First-principles data

| crystal | method | remark | adsorption energy from the free atom (negative if bound) [eV] |
|---|---|---|---|
| a single Cu adatom on Cu(111) with Pd in a quarter of its top layer | DFT-PBEsol | the same calculation in r2SCAN+rVV10 missed its lab check on metal adatoms; the added element's arrangement is assumed | -3.065 |
| lone Cu adatom on the W-alloyed Ru(0001) surface, with W in 25% of top-layer sites | DFT-PBEsol | the same calculation in r2SCAN+rVV10 missed its lab check on metal adatoms; the added element's arrangement is assumed | -3.733 |